Calculated properties

| Crystal | Space group | Functional | Lowest zone-center optical phonon frequency [cm^-1] |
|---|---|---|---|
| BNiS7Y3 | P63 | r²SCAN | 65 |